First-principles data

| Formula | Case | Theory | Remark | Isotropic static electronic polarizability [Å3] |
|---|---|---|---|---|
| gaseous Pt(CO)3(CNMe) | name: tricarbonyl(methyl isocyanide)platinum | ωB97M-V without VV10//ωB97X-D3(BJ) | not checked against measurements | 17.7 |